an isolated pair of neutral Cl and Zn atoms (lowest electronic state found, relative to the separate atoms) was studied in scalar-relativistic r²SCAN (remark: not checked against measurements), where its interaction potential at an internuclear distance of 0.5 Å equals 989.2 eV, its interaction potential at an internuclear distance of 0.6 Å equals 542.0 eV, its interaction potential at an internuclear distance of 0.7 Å equals 300.7 eV, its interaction potential at an internuclear distance of 0.8 Å equals 176.4 eV, its interaction potential at an internuclear distance of 0.9 Å equals 109.1 eV and its interaction potential at an internuclear distance of 1 Å equals 69.77 eV.
Within scalar-relativistic r²SCAN, a free pair of neutral silicon and antimony atoms (lowest electronic state found, relative to the separate atoms) (remark: not checked against measurements) is found to have an interaction potential at an internuclear distance of 2.2 Å of -2.695 eV.
a free pair of neutral iron and platinum atoms (lowest electronic state found, relative to the separate atoms) was studied in scalar-relativistic MP2 (remark: not checked against measurements; lacks spin-orbit coupling, which matters here; far from CCSD(T), as second order isn't enough), where its interaction potential at an internuclear distance of 1.4 Å equals 17.88 eV.
an isolated pair of neutral Xe and Bi atoms (lowest electronic state found, relative to the separate atoms) was studied in scalar-relativistic LDA (remark: not checked against measurements), where its interaction potential at an internuclear distance of 0.4 Å equals 9410.3 eV, its interaction potential at an internuclear distance of 0.45 Å equals 6632.8 eV, its interaction potential at an internuclear distance of 0.5 Å equals 4835.7 eV, its interaction potential at an internuclear distance of 0.6 Å equals 2708.4 eV, its interaction potential at an internuclear distance of 0.7 Å equals 1585.4 eV and its interaction potential at an internuclear distance of 0.8 Å equals 978.7 eV.
an isolated pair of neutral C and Rh atoms (lowest electronic state found, relative to the separate atoms) was studied in scalar-relativistic r²SCAN (remark: not checked against measurements), where its interaction potential at an internuclear distance of 0.45 Å equals 750.8 eV, its interaction potential at an internuclear distance of 0.5 Å equals 557.5 eV, its interaction potential at an internuclear distance of 0.6 Å equals 316.9 eV, its interaction potential at an internuclear distance of 0.7 Å equals 175.9 eV, its interaction potential at an internuclear distance of 0.8 Å equals 94.79 eV and its interaction potential at an internuclear distance of 0.9 Å equals 49.76 eV.
an isolated pair of neutral Fe and Ru atoms (lowest electronic state found, relative to the separate atoms) was studied in scalar-relativistic PBE0 (remark: not checked against measurements), where its interaction potential at an internuclear distance of 1.2 Å equals 34.28 eV, its interaction potential at an internuclear distance of 1.3 Å equals 19.06 eV, its interaction potential at an internuclear distance of 1.4 Å equals 10.34 eV, its interaction potential at an internuclear distance of 1.5 Å equals 5.557 eV, its interaction potential at an internuclear distance of 1.6 Å equals 2.719 eV and its interaction potential at an internuclear distance of 1.8 Å equals -0.047 eV.
a free pair of neutral titanium and lead atoms (lowest electronic state found, relative to the separate atoms) was studied in scalar-relativistic PBE0 (remark: not checked against measurements), where its interaction potential at an internuclear distance of 0.3 Å equals 10098.4 eV, its interaction potential at an internuclear distance of 0.35 Å equals 6761.3 eV, its interaction potential at an internuclear distance of 0.4 Å equals 4634.8 eV, its interaction potential at an internuclear distance of 0.45 Å equals 3278.5 eV, its interaction potential at an internuclear distance of 0.5 Å equals 2389.9 eV and its interaction potential at an internuclear distance of 0.6 Å equals 1336.1 eV.
a free pair of neutral strontium and ruthenium atoms (lowest electronic state found, relative to the separate atoms) was studied in scalar-relativistic Hartree-Fock (remark: not checked against measurements; the basis may hold a barely bound electron too tightly), where its interaction potential at an internuclear distance of 0.4 Å equals 4876.1 eV.
a free pair of neutral boron and selenium atoms (lowest electronic state found, relative to the separate atoms) was studied in scalar-relativistic LDA (remark: not checked against measurements), where its interaction potential at an internuclear distance of 0.8 Å equals 79.39 eV, its interaction potential at an internuclear distance of 0.9 Å equals 49.28 eV, its interaction potential at an internuclear distance of 1 Å equals 29.07 eV, its interaction potential at an internuclear distance of 1.1 Å equals 15.43 eV, its interaction potential at an internuclear distance of 1.2 Å equals 6.434 eV and its interaction potential at an internuclear distance of 1.3 Å equals 0.706 eV.
Within scalar-relativistic PBE0, a free pair of neutral phosphorus and cesium atoms (lowest electronic state found, relative to the separate atoms) (remark: not checked against measurements) is found to have an interaction potential at an internuclear distance of 2 Å of 2.322 eV, an interaction potential at an internuclear distance of 2.2 Å of 0.699 eV, an interaction potential at an internuclear distance of 2.4 Å of -0.038 eV and an interaction potential at an internuclear distance of 2.6 Å of -0.817 eV.
Within scalar-relativistic CCSD(T), a free pair of neutral selenium and thallium atoms (lowest electronic state found, relative to the separate atoms) (remark: not checked against measurements; lacks spin-orbit coupling, which matters here) is found to have an interaction potential at an internuclear distance of 1.8 Å of 4.550 eV, an interaction potential at an internuclear distance of 2 Å of -0.043 eV and an interaction potential at an internuclear distance of 2.2 Å of -1.868 eV.
a free pair of neutral phosphorus and bromine atoms (lowest electronic state found, relative to the separate atoms) was studied in scalar-relativistic Hartree-Fock (remark: not checked against measurements), where its interaction potential at an internuclear distance of 0.2 Å equals 9885.2 eV, its interaction potential at an internuclear distance of 0.25 Å equals 6124.1 eV, its interaction potential at an internuclear distance of 0.3 Å equals 3972.7 eV, its interaction potential at an internuclear distance of 0.35 Å equals 2708.0 eV, its interaction potential at an internuclear distance of 0.4 Å equals 1933.4 eV and its interaction potential at an internuclear distance of 0.45 Å equals 1433.1 eV.
a free pair of neutral helium and selenium atoms (lowest electronic state found, relative to the separate atoms) was studied in scalar-relativistic r²SCAN (remark: not checked against measurements), where its interaction potential at an internuclear distance of 0.07 Å equals 8232.9 eV, its interaction potential at an internuclear distance of 0.1 Å equals 4823.3 eV, its interaction potential at an internuclear distance of 0.125 Å equals 3360.8 eV, its interaction potential at an internuclear distance of 0.15 Å equals 2443.2 eV, its interaction potential at an internuclear distance of 0.2 Å equals 1395.0 eV and its interaction potential at an internuclear distance of 0.25 Å equals 861.4 eV.
Within scalar-relativistic CCSD(T), an isolated pair of neutral Be and Ba atoms (lowest electronic state found, relative to the separate atoms) (remark: not checked against measurements; less sure, as one determinant describes the pair poorly) is found to have an interaction potential at an internuclear distance of 2 Å of 2.961 eV.
a free pair of neutral beryllium and bismuth atoms (lowest electronic state found, relative to the separate atoms) was studied in scalar-relativistic LDA (remark: not checked against measurements; lacks spin-orbit coupling, which matters here), where its interaction potential at an internuclear distance of 1.4 Å equals 10.00 eV, its interaction potential at an internuclear distance of 1.5 Å equals 6.173 eV, its interaction potential at an internuclear distance of 1.6 Å equals 3.404 eV, its interaction potential at an internuclear distance of 1.8 Å equals 0.192 eV, its interaction potential at an internuclear distance of 2 Å equals -1.152 eV and its interaction potential at an internuclear distance of 2.2 Å equals -1.519 eV.
a free pair of neutral chromium and osmium atoms (lowest electronic state found, relative to the separate atoms) was studied in scalar-relativistic Hartree-Fock (remark: not checked against measurements), where its interaction potential at an internuclear distance of 0.3 Å equals 10089.0 eV, its interaction potential at an internuclear distance of 0.35 Å equals 6719.0 eV, its interaction potential at an internuclear distance of 0.4 Å equals 4568.3 eV, its interaction potential at an internuclear distance of 0.45 Å equals 3188.9 eV, its interaction potential at an internuclear distance of 0.5 Å equals 2289.5 eV and its interaction potential at an internuclear distance of 0.6 Å equals 1249.4 eV.
a free pair of neutral helium and beryllium atoms (lowest electronic state found, relative to the separate atoms) was studied in scalar-relativistic r²SCAN (remark: not checked against measurements), where its interaction potential at an internuclear distance of 0.6 Å equals 24.96 eV, its interaction potential at an internuclear distance of 0.7 Å equals 15.12 eV, its interaction potential at an internuclear distance of 0.8 Å equals 9.528 eV, its interaction potential at an internuclear distance of 0.9 Å equals 6.340 eV, its interaction potential at an internuclear distance of 1 Å equals 4.496 eV and its interaction potential at an internuclear distance of 1.1 Å equals 3.340 eV.
Within scalar-relativistic LDA, a free pair of neutral beryllium and thallium atoms (lowest electronic state found, relative to the separate atoms) (remark: not checked against measurements) is found to have an interaction potential at an internuclear distance of 0.45 Å of 736.7 eV, an interaction potential at an internuclear distance of 0.5 Å of 546.4 eV and an interaction potential at an internuclear distance of 0.6 Å of 319.7 eV.
a free pair of neutral nitrogen and strontium atoms (lowest electronic state found, relative to the separate atoms) was studied in scalar-relativistic PBE0 (remark: not checked against measurements), where its interaction potential at an internuclear distance of 1 Å equals 41.68 eV, its interaction potential at an internuclear distance of 1.1 Å equals 24.40 eV, its interaction potential at an internuclear distance of 1.2 Å equals 14.19 eV, its interaction potential at an internuclear distance of 1.3 Å equals 8.099 eV, its interaction potential at an internuclear distance of 1.4 Å equals 4.365 eV and its interaction potential at an internuclear distance of 1.5 Å equals 1.981 eV.
Within scalar-relativistic LDA, an isolated pair of neutral Al and W atoms (lowest electronic state found, relative to the separate atoms) (remark: not checked against measurements) is found to have an interaction potential at an internuclear distance of 0.6 Å of 749.8 eV, an interaction potential at an internuclear distance of 0.7 Å of 438.7 eV and an interaction potential at an internuclear distance of 0.8 Å of 272.4 eV.
Within scalar-relativistic Hartree-Fock, a free pair of neutral fluorine and rhenium atoms (lowest electronic state found, relative to the separate atoms) (remark: not checked against measurements) is found to have an interaction potential at an internuclear distance of 0.5 Å of 987.2 eV, an interaction potential at an internuclear distance of 0.6 Å of 535.0 eV and an interaction potential at an internuclear distance of 0.7 Å of 296.3 eV.
a free pair of neutral oxygen and tungsten atoms (lowest electronic state found, relative to the separate atoms) was studied in scalar-relativistic CCSD(T) (remark: not checked against measurements), where its interaction potential at an internuclear distance of 0.2 Å equals 9266.5 eV, its interaction potential at an internuclear distance of 0.3 Å equals 3680.2 eV, its interaction potential at an internuclear distance of 0.35 Å equals 2451.8 eV, its interaction potential at an internuclear distance of 0.4 Å equals 1682.8 eV, its interaction potential at an internuclear distance of 0.45 Å equals 1191.2 eV and its interaction potential at an internuclear distance of 0.5 Å equals 863.5 eV.
a free pair of neutral boron and cobalt atoms (lowest electronic state found, relative to the separate atoms) was studied in scalar-relativistic CCSD(T) (remark: not checked against measurements), where its interaction potential at an internuclear distance of 0.8 Å equals 46.79 eV, its interaction potential at an internuclear distance of 0.9 Å equals 25.43 eV, its interaction potential at an internuclear distance of 1 Å equals 13.57 eV, its interaction potential at an internuclear distance of 1.1 Å equals 6.739 eV, its interaction potential at an internuclear distance of 1.2 Å equals 2.703 eV and its interaction potential at an internuclear distance of 1.3 Å equals 0.332 eV.
Within scalar-relativistic MP2, a free pair of neutral indium and osmium atoms (lowest electronic state found, relative to the separate atoms) (remark: not checked against measurements) is found to have an interaction potential at an internuclear distance of 0.9 Å of 454.4 eV and an interaction potential at an internuclear distance of 1 Å of 286.0 eV.
a free pair of neutral potassium and ruthenium atoms (lowest electronic state found, relative to the separate atoms) was studied in scalar-relativistic Hartree-Fock (remark: not checked against measurements), where its interaction potential at an internuclear distance of 0.25 Å equals 8857.4 eV, its interaction potential at an internuclear distance of 0.3 Å equals 5892.8 eV, its interaction potential at an internuclear distance of 0.35 Å equals 4054.7 eV, its interaction potential at an internuclear distance of 0.4 Å equals 2813.1 eV, its interaction potential at an internuclear distance of 0.45 Å equals 2020.4 eV and its interaction potential at an internuclear distance of 0.5 Å equals 1492.1 eV.
an isolated pair of neutral Cr and Kr atoms (lowest electronic state found, relative to the separate atoms) was studied in scalar-relativistic CCSD(T) (remark: not checked against measurements), where its interaction potential at an internuclear distance of 1.8 Å equals 5.463 eV, its interaction potential at an internuclear distance of 2 Å equals 2.630 eV, its interaction potential at an internuclear distance of 2.2 Å equals 1.230 eV, its interaction potential at an internuclear distance of 2.4 Å equals 0.599 eV, its interaction potential at an internuclear distance of 2.6 Å equals 0.309 eV and its interaction potential at an internuclear distance of 2.8 Å equals 0.167 eV.
a free pair of neutral nitrogen and xenon atoms (lowest electronic state found, relative to the separate atoms) was studied in scalar-relativistic CCSD(T) (remark: not checked against measurements), where its interaction potential at an internuclear distance of 1.8 Å equals 3.019 eV, its interaction potential at an internuclear distance of 2 Å equals 2.358 eV, its interaction potential at an internuclear distance of 2.2 Å equals 1.651 eV, its interaction potential at an internuclear distance of 2.4 Å equals 0.926 eV, its interaction potential at an internuclear distance of 2.6 Å equals 0.496 eV and its interaction potential at an internuclear distance of 2.8 Å equals 0.252 eV.
Within scalar-relativistic LDA, a free pair of neutral tin and barium atoms (lowest electronic state found, relative to the separate atoms) (remark: not checked against measurements) is found to have an interaction potential at an internuclear distance of 2.4 Å of -0.231 eV, an interaction potential at an internuclear distance of 2.6 Å of -1.107 eV and an interaction potential at an internuclear distance of 2.8 Å of -1.623 eV.
a free pair of neutral rubidium and bismuth atoms (lowest electronic state found, relative to the separate atoms) was studied in scalar-relativistic r²SCAN (remark: not checked against measurements; lacks spin-orbit coupling, which matters here), where its interaction potential at an internuclear distance of 1.8 Å equals 15.25 eV, its interaction potential at an internuclear distance of 2 Å equals 7.582 eV, its interaction potential at an internuclear distance of 2.2 Å equals 3.803 eV, its interaction potential at an internuclear distance of 2.4 Å equals 1.952 eV, its interaction potential at an internuclear distance of 2.6 Å equals 0.534 eV and its interaction potential at an internuclear distance of 2.8 Å equals -0.224 eV.
a free pair of neutral niobium and cadmium atoms (lowest electronic state found, relative to the separate atoms) was studied in scalar-relativistic CCSD(T) (remark: not checked against measurements), where its interaction potential at an internuclear distance of 1 Å equals 217.0 eV, its interaction potential at an internuclear distance of 1.1 Å equals 140.4 eV, its interaction potential at an internuclear distance of 1.2 Å equals 93.09 eV, its interaction potential at an internuclear distance of 1.3 Å equals 62.58 eV, its interaction potential at an internuclear distance of 1.4 Å equals 42.39 eV and its interaction potential at an internuclear distance of 1.5 Å equals 28.85 eV.
a free pair of neutral lithium and iron atoms (lowest electronic state found, relative to the separate atoms) was studied in scalar-relativistic Hartree-Fock (remark: not checked against measurements), where its interaction potential at an internuclear distance of 0.3 Å equals 709.4 eV, its interaction potential at an internuclear distance of 0.35 Å equals 480.7 eV, its interaction potential at an internuclear distance of 0.4 Å equals 338.5 eV, its interaction potential at an internuclear distance of 0.45 Å equals 246.8 eV, its interaction potential at an internuclear distance of 0.5 Å equals 185.4 eV and its interaction potential at an internuclear distance of 0.6 Å equals 110.6 eV.
an isolated pair of neutral S and Te atoms (lowest electronic state found, relative to the separate atoms) was studied in scalar-relativistic MP2 (remark: not checked against measurements), where its interaction potential at an internuclear distance of 1 Å equals 143.2 eV, its interaction potential at an internuclear distance of 1.1 Å equals 96.87 eV, its interaction potential at an internuclear distance of 1.2 Å equals 65.18 eV, its interaction potential at an internuclear distance of 1.3 Å equals 42.80 eV, its interaction potential at an internuclear distance of 1.4 Å equals 26.97 eV and its interaction potential at an internuclear distance of 1.5 Å equals 15.97 eV.